Simulation summary

| crystal | case | method | remark | result |
|---|---|---|---|---|
| corundum (aluminium oxide) | (C_Al + N_O) complex, q = -1, S = 1/2, approximately C1 symmetry | HSE06 | this charge is never the stable one | combined contribution of all aluminum atoms to the net spin magnetisation 0.08 electrons; combined contribution of all carbon atoms to the net spin magnetisation 0.64 electrons; combined contribution of all nitrogen atoms to the net spin magnetisation 0.10 electrons; combined contribution of all oxygen atoms to the net spin magnetisation 0.18 electrons |
| wurtzite aluminum nitride | (V_N + Hᵢ) complex, q = +1, S = 1/2, approximately C1 symmetry | DD-PBE0 on HSE06 geometries | this charge is never the stable one | combined contribution of all aluminum atoms to the net spin magnetisation 0.55 electrons; combined contribution of all hydrogen atoms to the net spin magnetisation 0.20 electrons; combined contribution of all nitrogen atoms to the net spin magnetisation 0.25 electrons |